Simulation summary

Calculations on an isolated pair of neutral Pt and Pb atoms (lowest electronic state found, spin-unrestricted) with scalar-relativistic CCSD(T) (remark: unlike r2SCAN's) yield a net number of unpaired spins at a separation of 1.5 Å of 0.00.
Calculations on a •Si≡C3 center with F added close to the SiO2/4H-SiC{0001} interface of model 3 (0.7 Å from the SiO2/4H-SiC(0001) Si-face interface (interface 1), on the 4H-SiC side) with HISS (remark: one site in one model; the site was built around H, so may be tight; a lower structure may be missing; not checked against measurements) yield a ΔE_pass (molecular F2 reference, EF at 4H-SiC midgap, negative if exothermic) of -5.95 eV and a passivation reaction energy (negative if exothermic) from HF, releasing 1/2 H2 (Fermi level at mid-gap of 4H-SiC) of -2.91 eV.
Calculations on gaseous TaCl4(NEt2) (name: tetrachloro(diethylamido)tantalum) with ωB97M-V//ωB97X-D3(BJ) yield a proportion of N 2p character in the vertically ionised molecular orbital of 53 %, a proportion of Cl 3p character in the vertically ionised molecular orbital of 19 %, a proportion of C 2p character in the vertically ionised molecular orbital of 12 %, a proportion of Ta 5d character in the vertically ionised molecular orbital of 8 %, a proportion of H 1s character in the vertically ionised molecular orbital of 6 % and an RMS radius of the vertically ionized orbital of 2.0 Å.
Calculations on the reaction O-H* + MoCp2H2 → O-MoH2(C5H5)* + CpH (MoCp2H2 = bis(cyclopentadienyl)dihydridomolybdenum) on methyl-functionalized amorphous SiO2 (model of SiOCH) with 2.8 Si-CH3/nm² and 1.4 OH/nm² (in-plane cell area 1.45 nm², pressure of the gas 10 Pa) with transition-state theory on HSE06-D3(BJ)//r2SCAN+rVV10 (remark: r2SCAN+rVV10 missed its lab check on sticking probabilities; one patch of a glass that a learned potential made; the slab may have a lower form) yield an Arrhenius activation energy for reaction from the adsorbed state (250 °C) of 1.95 eV, a base-10 logarithm of the unimolecular rate constant from the adsorbed state in s⁻¹ at 250 °C of -7.2, a log10(k_rev/s⁻¹) at 250 °C of 2.7 and a log10 of the reactive sticking probability at 250 °C of -15.8.
With HSE06, we obtain for the Mo_i defect in zircon-type HfSiO4 a Mo–O nearest-neighbour bond length for charge +6 of 1.73 Å, a Mo–O nearest-neighbour bond length for charge +5 of 1.73 Å, a Mo–O nearest-neighbour bond length for charge +3 of 2.02 Å, a Mo–O nearest-neighbour bond length for charge +2 of 2.08 Å, a Mo–O nearest-neighbour bond length for charge +1 of 2.14 Å and a Mo–O nearest-neighbour bond length for charge 0 of 2.16 Å.
With r2SCAN + dilute-defect thermodynamics, we obtain for Pd2Al3 (space group P-3m1) (0.2 at.% excess Pd) (remark: this method missed its lab check on diffusion in compounds) a Q_eff (Al vacancy, ∥ c, 300 °C), formation plus migration of 2.76 eV and an effective activation energy of Al interstitial diffusion along the c axis at 300 °C (formation + migration) of 1.60 eV.
With PBEsol ΔSCF on r2SCAN+rVV10 geometries, we obtain for a C atom (bonded to 2 H, C and Al, and to Cu of the surface) of intact adsorbed AlEt3 on bare Cu(111) surface (coverage = 1.14/nm2) (remark: not checked against measurements) a core-level C 1s binding-energy shift (relative to C bonded to 2 H, C and Al in gaseous AlEt3, after adding the adsorbate-free surface's work function) of -0.83 eV.
With r2SCAN-D4//ωB97X-D3(BJ), we obtain for dissociative electron capture by gaseous MoCl(OH) to give Mo(OH)⁻ and atomic chlorine (remark: not checked against measurements) a reaction threshold energy from thermochemistry at 0 K of 3.75 eV.
With B3LYP-D4/C-PCM, we obtain for the aqueous-phase reaction of OH⁻/N(CH3)4⁺ with the low-k OSG model cluster Si(OSiH3)2(CH3)–OSiH3 that breaks the Si–O bond (3 extra explicit H2O, [preassociated etchant] = 1 M, associative mechanism) (remark: this method missed its lab check) a Gibbs energy change at 25 °C on going from the structure at the foot of the ωB97M-V barrier to the one at its top of 63.5 kJ/mol.
Calculations on gaseous Pd(allyl)2 (name: bis(allyl)palladium) with ωB97M-V without VV10//ωB97X-D3(BJ) yield a permanent electric dipole moment of 0.00 D.
Calculations on polar orthorhombic (Pca21) ZrO2 with Ga on 3.12% of the cation sites, Sc on 3.12% of the cation sites and compensating vacancies on 1.56% of the O sites (stress-free, one quasi-random Zr30GaScO63 cell, uniform polarization reversal with the polar and spacer layers swapping roles) with r²SCAN (remark: the same calculation in r2SCAN+rVV10 missed its lab check; real films switch at far lower fields) yield an ideal coercive field from the steepest point of the switching energy profile, forward of 6.8 MV/cm and an intrinsic coercive field from max. dE/dP along the path, backward switching of 5.0 MV/cm.
Calculations on a bilayer of GaSe-type In2SSe (S-In-In-Se from the bottom) on InSe in AbbA BccB stacking (stacking notation starts at the bottom, capitals mark anions, common in-plane lattice imposed on the layers) with optB86b-vdW (remark: not checked against measurements) yield a potential step ΔV (upper minus lower vacuum) of 167.6 mV, a frequency of the shearing vibration between rigid layers of 14.2 cm-1 and an interlayer breathing mode frequency in the rigid-layer approximation of 24.0 cm-1.
With PBE0-D3(BJ) on r2SCAN+rVV10 geometries, we obtain for the reaction Si-Si + HF → Si-F + H-Si of one molecule with one Si-Si bond in x = 1.5 composition of a-SiOₓ modeled by Si44O66 (at one 2.34 Å bond picked as typical, with the attacked Si bonded to 2 O and 2 Si, and the leaving Si to 4 Si at angles of 96°, 97° and 104° to the bond) (remark: the same calculation in r2SCAN+rVV10 missed its lab check on reaction energies; the glass is a bond-switching model) an energy of reaction from the separated gas molecule and glass, negative when energetically favored of -0.62 eV.
Calculations on gaseous MoH3 (name: molybdenum trihydride) with ωB97M-V//ωB97X-D3(BJ) yield a proportion of Mo 4d character in the extra electron's orbital in the optimised anion structure of 59 %, a proportion of H 1s character in the extra electron's orbital in the optimised anion structure of 25 %, a proportion of Mo 5s character in the extra electron's orbital in the optimised anion structure of 10 %, a contribution from outside the free atoms' occupied shells to the extra electron's orbital in the optimised anion of 6 % and an rms radius of the anion orbital holding the extra electron after geometry relaxation of 1.8 Å.
Calculations on *CHNH → *HCN + *H on theta-CuAl2(001) (Al-terminated) with harmonic transition-state theory on rev-vdW-DF2 (remark: this method missed its lab check on barriers; the surface itself rearranges) yield a common logarithm of the rate constant of the back reaction in s⁻¹ per site, at 300 °C and unit coverages of 4.1.
With transition-state theory on optB88-vdW//r2SCAN+rVV10, we obtain for bis(ethylbenzene)molybdenum adsorbed on a full inhibitor layer of acetic acid (bound by AcOH → C2H3O* + O* + ½ H2; 3.9 per nm²), less one molecule per cell, on pristine Mo(110) (1.54 nm² surface unit cell) (remark: not checked against measurements; the adsorbed precursor is ionized, so this holds only at about one per cell; with estimated vibrations) an Arrhenius activation energy for molecular desorption (250 °C) of 1.75 eV, a log10[k_des,mol (s⁻¹)] at 150 °C of -2.4, a log10[k_des,mol (s⁻¹)] at 250 °C of 1.6 and a log10[k_des,mol (s⁻¹)] at 350 °C of 4.3.
Calculations on the reaction TiF2(NH3)(g) + e⁻ → TiF2⁻(g) + NH3⁺(g) + e⁻ with CCSD(T)//ωB97X-D3(BJ) (remark: not checked against measurements) yield a reaction threshold energy from thermochemistry at 0 K of 10.29 eV.
Calculations on the third transition state in the aqueous cleavage of the Si-N bond of Si(OH)3-NH2 (a cluster model of silicon nitride) by OH⁻ with N(CH3)4⁺ (3 further explicit waters, etchant at 1 mol/L, its parts already together, associative path; at this point: H transfer) with B3LYP-D4/C-PCM yield a d(Si–N) for the bond to the leaving group of 2.041 Å and a magnitude of the imaginary frequency ν‡ of 829 cm-1.
Calculations on the gas-phase dissociative electron attachment e⁻ + SnMeBr3 → SnMeBr2⁻ + Br with CCSD(T)//ωB97X-D3(BJ) (remark: not checked against measurements) yield a reaction threshold energy from thermochemistry at 0 K of -0.02 eV.
Calculations on a stack of α-In2Se3 (fourfold side up), α-In2Se3 (fourfold side down) and α-In2Se3 (fourfold side down) (bottom to top) in AcBbA BcCaB CaAbC stacking (stacking notation starts at the bottom, capitals mark anions) with LDA (remark: not checked against measurements; rough, as the gap is nearly or fully closed) yield a potential step ΔV (upper minus lower vacuum) of -729.3 mV and a 2D electric polarization along the upward surface normal of -6.457 pC/m.
With HSE06, we obtain for a nearest-neighbor Mg_C–B_C pair in cubic diamond (C) (ground-state structure at each charge state q) a Fermi level above EV at which the stable charge state changes between +1 and 0, for a hydrostatic volume change of -1.5% of 1.332 eV, a Fermi level above EV at which the stable charge state changes between +1 and 0, for a hydrostatic volume change of +1.5% of 1.314 eV, a defect level (+1/0) above Ev with -2% biaxial strain in the (001) plane, in the energetically preferred orientation of 1.097 eV, a defect level (+1/0) above Ev with +2% biaxial strain in the (001) plane, in the energetically preferred orientation of 0.970 eV, a (+1/0) charge transition level above the VBM at -1% strain under uniaxial stress along [110], most favorable defect orientation of 1.249 eV and a (+1/0) charge transition level above the VBM at +1% strain under uniaxial stress along [110], most favorable defect orientation of 1.192 eV.
With harmonic transition-state theory on optB88-vdW//rev-vdW-DF2, we obtain for the reaction MoO2Br2* → MoOBr2* + O* on Si-terminated tetragonal MoSi2(112) (remark: the same calculation in rev-vdW-DF2 missed its lab check on barriers) a 200 °C forward rate constant, log10(k/s⁻¹) of 8.9, a 300 °C forward rate constant, log10(k/s⁻¹) of 9.6, a 400 °C forward rate constant, log10(k/s⁻¹) of 10.0, a common logarithm of the rate constant of the back reaction in s⁻¹ per site, at 300 °C and unit coverages of 5.3 and a log10 of the reactive sticking coefficient at 300 °C of 0.0.
Calculations on the Gd_W defect in 2H-WS2 with DD-RSH-CAM (remark: the carriers may be the host's own; not converged with the cell's size; this method missed its lab check; 4f levels left out) yield a (−2/−1) level relative to the valence band maximum of 0.94 eV and a (−2/−1) level's depth below the conduction band minimum of 0.68 eV.
Calculations on Co(CO)(NO) → Co(NO) + CO (gas phase) with PBE0-D3(BJ)//ωB97X-D3(BJ) (remark: not checked against measurements; a ground state's spin is unsure; lacks the spin-orbit correction) yield an energy required to break the bond at T = 0 K of 1.96 eV.
With r2SCAN on HSE06 geometries, we obtain for a nearest-neighbor V_O–N_O pair in ferroelectric orthorhombic HfO2 (charge 0, spin 1/2, on the O site with 3 Hf at a mean 2.10 Å and the O site with 4 Hf at a mean 2.18 Å, about C1 symmetry, nucleus: N with 4 Hf at 2.07 to 2.21 Å, part of the defect, 4.47 Å from the atom with the most spin) (remark: the electron may be partly the host's own; the sign means little, as η is near 1) a ¹⁴N nuclear quadrupole coupling constant of -0.77 MHz.
With r2SCAN on r2SCAN+rVV10 geometries, we obtain for one HCl molecule in hydrogenated amorphous silicon carbide (SiC:H) with 42% H (modelled as Si40C44H60) (at one cell's lowest site, centred 1.76 Å from the nearest atom of the undisturbed glass, closest contact H to H 1.44 Å) (remark: not checked against measurements; the glass is a bond-switching model; for the intact gas, which may also react with the glass) a solution energy E_sol (gas-phase reference, negative = bound) of 0.55 eV.
Calculations on the gas-phase reaction MgH2 → MgH + H with ωB97M-V//PBE0-D3(BJ) (remark: not checked against measurements) yield a BDE_298 of 302.2 kJ/mol, a Gibbs energy change on reaction at 298 K and 1 bar of 268 kJ/mol, a Gibbs energy change on reaction at 500 K and 1 bar of 245 kJ/mol and a Gibbs energy change on reaction at 700 K and 1 bar of 222 kJ/mol.
With rev-vdW-DF2, we obtain for the reaction Mo(NH3)(OH)* → MoO(NH3)* + H* on Mo/N-terminated β-Mo2N(001) a dTS(O-H), breaking bond of 1.34 Å, an imaginary frequency of the transition state (magnitude, rigid slab) of 1275 cm-1, a Q_ads^TS (Bader, net) of 0.15 e and a ΔZPE‡ (forward) of -0.14 eV.
With PBE0-D3(BJ)//ωB97X-D3(BJ), we obtain for the gas-phase dissociative ionization e⁻ + Ir(MeCp)(cod) → Ir(MeCp) + cod⁺ + 2 e⁻ (cod: 1,5-cyclooctadiene) (remark: not checked against measurements) a reaction threshold energy from thermochemistry at 0 K of 13.70 eV.
Calculations on chlorine at the coincidence-lattice interface between Cu(111) and the N-terminated (000-1) face of wurtzite-structure AlN (areal solute density 1/0.72 nm⁻², commensurate 13:9 surface cells, θ = 13.9°, ε(AlN) = -2.2%, -2.2%) with r²SCAN (remark: not checked against measurements; an idealized interface, with no sites tried inside the AlN) yield a minimum segregation energy over all sites, relative to a substitutional site in bulk Cu (negative if bound) of -1.47 eV.
With scalar-relativistic r2SCAN, we obtain for an isolated Ge⁰–Sn⁰ atom pair (lowest electronic state found, interaction energy divided by the bare nuclear Coulomb repulsion) (remark: not checked against measurements) a Coulomb screening function at an internuclear distance of 2.2 Å of -0.000202.
With r²SCAN, we obtain for a Zn atom (bonded to 3 O; to 4 O without the defect; 1.87 Å from the defect) at an O vacancy (charge 0; the missing O was bonded to 1 Ga and 2 Zn; nearest metals Ga at 1.5 Å, Zn at 1.7 Å, Zn at 1.9 Å, Ga at 2.7 Å and Ga at 2.7 Å) in a-InGaZnO4 model prepared by cooling at 270 K/ps (remark: such values missed their lab check; a learned potential made the glass; includes a lasting rearrangement of the glass) a ⁶⁷Zn quadrupolar coupling constant C_Q of 27.5 MHz and an electric field gradient asymmetry parameter of 0.39.